When NiCu in Cmmm is calculated with r2SCAN (remark: doubtful), the density of states within about 0.2 eV of the Fermi level is 0.805 states/eV per atom.
When orthorhombic Hg2B in Pnnm, #58 (lattice fixed to that of Ag2B) is calculated with PBE, the density of states within about 0.2 eV of the Fermi level is 0.329 states/eV per atom.
When tetragonal Ca2CdZnSe4 in P4/mmm, #123 is calculated with PBEsol (remark: doubtful), the density of states within about 0.2 eV of the Fermi level is 0.128 states/eV per atom.
We ran optB88-vdW on monoclinic PtPdTe4 in C2/m, #12 ((001) in-plane biaxial strain of -1.6%) and found that its density of states within about 0.2 eV of the Fermi level is 0.443 states/eV per atom.
When trigonal ScGe2GaTe5 in P3m1, #156 is calculated with LDA, the density of states within about 0.2 eV of the Fermi level is 0.370 states/eV per atom.
When trigonal Ni3AgInBi in P3m1, #156 is calculated with LAK, the density of states within about 0.2 eV of the Fermi level is 0.449 states/eV per atom.
When monoclinic NiAgCu2 in P2, #3 ((001) in-plane biaxial strain of +1.5%) is calculated with PBEsol, the density of states within about 0.2 eV of the Fermi level is 0.530 states/eV per atom, the energy relative to the unstrained cell is 5.111 meV/atom and the mean in-plane stress, positive in tension is 4.194 GPa.
We ran PBE on IrWO5 in Amm2 (-2% uniaxial strain along [010]) and found that its density of states within about 0.2 eV of the Fermi level is 0.237 states/eV per atom.
In experiments on PrO2 (Fm-3m) at ambient pressure, the ordered moment is 0.6 μB (for Pr, low temperature, approximate value). We ran PBEsol on fluorite PrO2 (external pressure of 12 GPa) and found that its density of states within about 0.2 eV of the Fermi level is 2.448 states/eV per atom, its mean Fermi velocity is 0.496 10⁵ m/s, its spin polarisation near the Fermi level is 100 % and its largest spin moment on one atom is 1.096 μB.
When B1 vanadium carbide ((001) in-plane biaxial strain of +2%) is calculated with r2SCAN, the density of states within about 0.2 eV of the Fermi level is 0.570 states/eV per atom, the mean Fermi velocity is 4.695 10⁵ m/s, the energy relative to the unstrained cell is 15.34 meV/atom and the mean in-plane stress, positive in tension is 13.22 GPa.
We ran LDA on orthorhombic WMoN2 in Pmm2, #25 (remark: doubtful: the average over energy may be far from the value at the Fermi level itself, and can even change the other way) and found that its density of states within about 0.2 eV of the Fermi level is 0.522 states/eV per atom.
When Pt3SSe5 in P3m1 is calculated with PBE+D3(BJ), the density of states within about 0.2 eV of the Fermi level is 0.214 states/eV per atom.
When beta-Sn-type indium antimonide ((001) biaxial strain, ε_∥ = +1.6%, ε_⊥ = 0) is calculated with PBEsol, the density of states within about 0.2 eV of the Fermi level is 0.423 states/eV per atom, the mean Fermi velocity is 11.77 10⁵ m/s and the mean in-plane stress, positive in tension is 2.203 GPa.
When tetragonal GePb3 in P-4m2, #115 (external pressure of 1 GPa) is calculated with PBEsol, the density of states within about 0.2 eV of the Fermi level is 0.239 states/eV per atom.
In the lab, MnS (α, Fm-3m) at ambient pressure shows an ordered moment of 5 μB (for Mn, low temperature, neutron diffraction). When hexagonal manganese(II) sulfide in P6_3/mmc, #194 (external pressure of 2 GPa) is calculated with PBE, the density of states within about 0.2 eV of the Fermi level is 0.673 states/eV per atom, the mean Fermi velocity is 3.486 10⁵ m/s, the spin polarisation near the Fermi level is -18.64 % and the largest spin moment on one atom is 2.088 μB.
We ran PBE on tetragonal LaSbTe in P4/nmm, #129 ((110) in-plane biaxial strain of +0.8%) (remark: doubtful) and found that its density of states within about 0.2 eV of the Fermi level is 0.219 states/eV per atom.